Calculated properties

Crystal  Symmetry  Case  Method  Remark  Substitution energy [eV]
S2 Se6 Ta1 W3  Pm, monoclinic  I_Se (site 5 of 6), 1-in-12 replacement  HSE06+D3(BJ)  -  1.21
6R-TaS2  -  Se_Ta (site 2 of 2), 1-in-8 replacement  MACE-MPA-0 (machine-learned potential)  doubtful: it includes the strain energy of another functional's geometry  4.27